PbH3SBr3 (Cm) was studied in r2SCAN+rVV10, where its minimum H–S interatomic distance equals 1.37 angstrom, its minimum H–Br interatomic distance equals 2.21 angstrom and its minimum Pb–Br interatomic distance equals 2.95 angstrom.

ScZrAl2 (P4/mmm) was studied in DFT (r2SCAN), where its mean Bader charge on scandium atoms equals 1.24 e, its mean Bader charge on zirconium atoms equals 0.78 e and its mean Bader charge on aluminum atoms equals -1.01 e.

ScMg3Ni4 (P4/mmm) was studied in DFT (r2SCAN), where its 400–700 nm absorption cross section per volume of a sphere in water in the small-particle limit equals 22 μm²/μm³ and its 700–1350 nm absorption cross section per volume of a sphere in water in the small-particle limit equals 5.6 μm²/μm³.

Within DFT (r2SCAN), ScHf (P-6m2) is found to have an unscreened plasma frequency of 3.46 eV, an RMS Fermi velocity of 3.09 ×10⁵ m/s, a λ × ρ_0 of 13.5 ×10⁻¹⁶ Ω m², a minimum plasma energy ħω_p of 3.44 eV, a largest intraband plasma frequency of 3.50 eV and a figure of merit ρλ along the optimal transport axis of 12.8 ×10⁻¹⁶ Ω m².

Within DFT (r2SCAN), Hf2Nb3Ge4 (P21/c) is found to have a distance between nearest germanium atoms of 2.56 angstrom, a minimum Nb–Ge interatomic distance of 2.57 angstrom and a minimum Hf–Ge interatomic distance of 2.76 angstrom.

Within r2SCAN shifted to the HSE06 gap+SOC, BiZn2O2(PO4) (Pnma) is found to have a direct absorption edge (α = 1 μm⁻¹) of 4.34 eV, a theoretical absorption onset energy minus bandgap of 0.11 eV, a direct absorption edge (α = 10 μm⁻¹) of 5.47 eV, a linear absorption coefficient (direct transitions, 589 nm) of 0.00 per μm and an ideal solar cell efficiency for a 0.5 μm thick absorber with direct absorption only of 0.0 %.

CaMgB14 (Imma) was studied in DFT (r2SCAN), where its pressure coefficient of the band gap dE_g/dP equals -0.6 meV/GPa, its theoretical derivative of the band gap with respect to ln V equals 0.12 eV and its bulk modulus under hydrostatic loading equals 188 GPa.

Within DFT (r2SCAN), Ba3CoN2F (P4/mmm) is found to have a minimum Co–N interatomic distance of 1.80 angstrom, a minimum Ba–N interatomic distance of 2.70 angstrom and a minimum Ba–F interatomic distance of 2.78 angstrom.

Within DFT (r2SCAN), Mg5Ir6Sn (Cmmm) is found to have an orbital-resolved DOS at E_F for Ir 5d (eV⁻¹ per Ir atom) of 0.46, an orbital-resolved DOS at E_F for Sn 5s (eV⁻¹ per Sn atom) of 0.045 and an orbital-resolved DOS at E_F for Sn 5p (eV⁻¹ per Sn atom) of 0.24.

Within DFT (r2SCAN), Ti3Mn (Immm) is found to have an avg. Bader vol. (Ti) of 13.2 Å3 and an avg. Bader vol. (Mn) of 20.9 Å3.

ZrRu3Ga2 (P-3m1) was studied in DFT (r2SCAN), where its R at λ = 450 nm equals 49 %, its R at λ = 550 nm equals 46 %, its R at λ = 633 nm equals 47 % and its R at λ = 650 nm equals 47 %.

Within DFT (r2SCAN), Co2NiPt3 (Cmmm) is found to have a density of electronic states at ε_F of 0.75 per eV per atom.

CsSrVS4 (P2_1/m) was studied in r2SCAN+rVV10 shifted to the HSE06 gap, where its n(0) equals 2.28, its high-frequency dielectric constant equals 5.21, its RI at 589 nm equals 2.51, its double refraction at long wavelengths equals 0.093, its birefringence at a wavelength of 589 nm equals 0.145 and its direct absorption edge (α = 1 μm⁻¹) equals 2.68 eV.

C9H5N (P-1) was studied in hybrid DFT (HSE06), where its theoretical E_gap equals 3.8 eV.

MgMoF6 (R-3) was studied in r2SCAN+U, where its net magnetic moment μ equals 0.2 Bohr magnetons per atom.

La2Cu3Ga5 (Ibam) was studied in DFT (r2SCAN), where its density of electronic states at ε_F equals 0.40 per eV per atom.